DFT results

Formula; Space group; Case; Method; Remark; Energy relative to the P63mc ordering [meV atom⁻¹]
WSiC2; P3m1; 38% unlike-species pairs, P3m1 ordering; rev-vdW-DF2; doubtful: it includes the strain energy of another functional's geometry; -68.97
NbSiC2; P3m1; 25% unlike-species pairs, P3m1 ordering; PET-MAD-S 1.6 (machine-learned potential); -; -76.20
ordered W0.25Mo0.75N; P2/m; -; PET-MAD-S 1.6 (machine-learned potential); doubtful: the cells may differ in a second way, such as a distortion that only some of them made, so their differences needn't come from the stated change; 21.64
ordered Sn0.5Si0.5C; P3m1; 12% unlike-species pairs, P3m1 ordering; PET-OMat-S (machine-learned potential); -; 21.94